crystal; system; theory; remark; thermochemical threshold at 0 K [eV]
the gas-phase dissociative electron attachment e⁻ + Si(allyl)(OMe)3 → Si(OMe)3 + allyl⁻; -; B2GP-PLYP-D3(BJ)//ωB97X-D3(BJ); not checked against measurements; 2.95
gas-phase dissociative electron attachment e⁻ + CuCp(py) → CuCp⁻ + pyridine; py: pyridine; B2GP-PLYP-D3(BJ)//ωB97X-D3(BJ); "not checked against measurements; a structure keeps a stray imaginary mode"; 0.93
the gas-phase dissociative electron attachment e⁻ + MoOBr2 → MoBr2 + O⁻; -; B2GP-PLYP-D3(BJ)//ωB97X-D3(BJ); not checked against measurements; 5.52
the gas-phase dissociative electron attachment e⁻ + SnCl2(NH2)2 → SnCl(NH2)2 + Cl⁻; -; B2GP-PLYP-D3(BJ)//ωB97X-D3(BJ); not checked against measurements; 0.22
the gas-phase dissociative ionization e⁻ + PO2F → POF⁺ + O + 2 e⁻; -; ωB97M-V//ωB97X-D3(BJ); not checked against measurements; 16.51
HONH⁺ formation from gas-phase NH2OH (e⁻ + NH2OH → HONH⁺ + H + 2e⁻); parent molecule: hydroxylamine; ωB97M-V//ωB97X-D3(BJ); -; 13.03
reaction RhCl(OH)(g) + e⁻ → Rh(OH)⁻(g) + Cl(g); -; r2SCAN-D4//ωB97X-D3(BJ); "not checked against measurements; a ground state's spin is unsure"; 2.60
the gas-phase ion-pair formation e⁻ + ZrF → Zr⁺ + F⁻ + e⁻; -; ωB97M-V//ωB97X-D3(BJ); "not checked against measurements; a ground state's spin is unsure; an atom's spin-orbit lowering may be too small"; 9.58
gas-phase dissociative ionization e⁻ + MgCp(SMe) → Mg(SMe) + Cp⁺ + 2 e⁻; -; B2GP-PLYP-D3(BJ)//ωB97X-D3(BJ); not checked against measurements; 11.75
gas-phase reaction e + La(OH)3 → OH⁺ + La(OH)2 + 2e; -; PBE0-D3(BJ)//ωB97X-D3(BJ); not checked against measurements; 17.95
gas-phase dissociative electron attachment e⁻ + Ta(NtBu)(NEt2) → Ta(NEt2)⁻ + NtBu; -; PBE0-D3(BJ)//ωB97X-D3(BJ); not checked against measurements; 5.57
ionizing electron–molecule collision e + Ge(SiH3) → SiH3 + Ge⁺ + 2e in the gas phase; -; r2SCAN-D4//ωB97X-D3(BJ); not checked against measurements; 10.26
electron-attachment-induced CO loss from gas-phase RuBr(CO)3 giving RuBr(CO)2⁻; -; r2SCAN-D4//ωB97X-D3(BJ); not checked against measurements; -1.39
electron-impact fragmentation of RuI4 gas into the cation RuI3⁺ and the atomic anion I⁻; -; PBE0-D3(BJ)//ωB97X-D3(BJ); "not checked against measurements; a ground state's spin is unsure"; 7.12
gas-phase dissociative ionization e⁻ + SiH(NEt2)2 → Si(NEt2)2 + H⁺ + 2 e⁻; -; B2GP-PLYP-D3(BJ)//ωB97X-D3(BJ); not checked against measurements; 15.45
gas-phase ion-pair formation e⁻ + EtOH → CH3CHOH⁺ + H⁻ + e⁻; parent molecule: ethanol; ωB97M-V//ωB97X-D3(BJ); not checked against measurements; 9.83
gas-phase dissociative ionization e⁻ + WF5(OiPr) → WF5 + OiPr⁺ (rearranged) + 2 e⁻; -; r2SCAN-D4//ωB97X-D3(BJ); not checked against measurements; 9.90
gas-phase dissociative electron attachment e⁻ + GaH3(NCMe) → GaH3⁻ + MeCN; NCMe: acetonitrile; PBE0-D3(BJ)//ωB97X-D3(BJ); not checked against measurements; 0.24
reaction SO(OH)2(g) + e⁻ → S(OH)2⁻(g) + O(g); parent molecule: sulfurous acid; r2SCAN-D4//ωB97X-D3(BJ); not checked against measurements; 4.82
dissociative ionization of gaseous Ru(CO)4(PH3) to Ru(CO)3(PH3)⁺ + CO + 2e⁻ by electron impact; -; r2SCAN-D4//ωB97X-D3(BJ); not checked against measurements; 8.67
gas-phase dissociative electron attachment e⁻ + Li(dmae) → Li + dmae⁻; dmae: 2-dimethylaminoethoxo; PBE0-D3(BJ)//ωB97X-D3(BJ); not checked against measurements; 2.36
gas-phase ion-pair formation e⁻ + Ta(NtBu)(NEtMe)3 → Ta(NEtMe)3⁺ + NtBu⁻ + e⁻; -; PBE0-D3(BJ)//ωB97X-D3(BJ); not checked against measurements; 10.61
reaction SiHCl2(g) + e⁻ → SiHCl⁻(g) + Cl(g); -; CCSD(T)//ωB97X-D3(BJ); not checked against measurements; 2.15
gas-phase ion-pair formation e⁻ + BH2(vinyl) → BH2⁺ + C2H3⁻ + e⁻; -; CCSD(T)//ωB97X-D3(BJ); not checked against measurements; 12.53
gas-phase dissociative ionization e⁻ + Ta(NtBu)(NMe2) → Ta(NMe2)⁺ + NtBu + 2 e⁻; -; r2SCAN-D4//ωB97X-D3(BJ); "not checked against measurements; a ground state's spin is unsure"; 12.13
gas-phase dissociative electron attachment e⁻ + AlMe2(OMe) → AlMe(OMe)⁻ + CH3; -; B2GP-PLYP-D3(BJ)//ωB97X-D3(BJ); not checked against measurements; 2.43
ionizing collision of an electron with a free WCl5(C2H4) molecule producing WCl4(C2H4) + Cl⁺ + 2e; -; B2GP-PLYP-D3(BJ)//ωB97X-D3(BJ); "not checked against measurements; a ground state's spin is unsure"; 15.41
TeOCl⁺ formation from gas-phase TeOCl2 (e⁻ + TeOCl2 → TeOCl⁺ + Cl + 2e⁻); -; CCSD(T)//ωB97X-D3(BJ); not checked against measurements; 11.65
electron-impact dissociative attachment of MnCl(CO)2 gas forming Mn(CO)2 and Cl⁻; -; PBE0-D3(BJ)//ωB97X-D3(BJ); not checked against measurements; 0.60
gas-phase ion-pair formation e⁻ + TaEtCl → TaEt⁺ (rearranged) + Cl⁻ + e⁻; -; PBE0-D3(BJ)//ωB97X-D3(BJ); "not checked against measurements; a ground state's spin is unsure"; 8.09
gas-phase reaction of Zn(NiPr2) with a free electron to produce Zn and the NiPr2⁻ anion; -; PBE0-D3(BJ)//ωB97X-D3(BJ); not checked against measurements; -0.17
gas-phase dissociative electron attachment e⁻ + Si(OH)3(OMe) → Si(OH)2(OMe)⁻ + OH; -; B2GP-PLYP-D3(BJ)//ωB97X-D3(BJ); not checked against measurements; 4.55